{"formula": "tetragonal Pd12 Sn3 Te1", "sg": "P4/mmm, tetragonal", "xc": "DFT-r2SCAN", "reflectivity for light of wavelength 450 nm [%]": 63, "reflectivity for light of wavelength 550 nm [%]": 66, "reflectivity for light of wavelength 633 nm [%]": 65, "reflectivity for light of wavelength 650 nm [%]": 64}
{"formula": "orthorhombic Ni4 Pt1 Zn1", "sg": "Cmmm, orthorhombic", "xc": "DFT-r2SCAN", "cell volume per atom [A^3/atom]": 11.8}
{"formula": "orthorhombic Co6 Ga5 Hf1", "sg": "Cmmm, orthorhombic", "xc": "DFT-r2SCAN", "nearest-neighbour Co–Ga distance [angstrom]": 2.47, "nearest-neighbour Hf–Co distance [angstrom]": 2.57}
{"formula": "monoclinic B1 Pt5 Y2", "sg": "Cm, monoclinic", "xc": "DFT-r2SCAN", "volume-normalized absorption cross section of a small nanosphere in water (400–700 nm) [μm²/μm³]": 17, "volume-normalized absorption cross section of a small nanosphere in water (700–1350 nm) [μm²/μm³]": 4.7}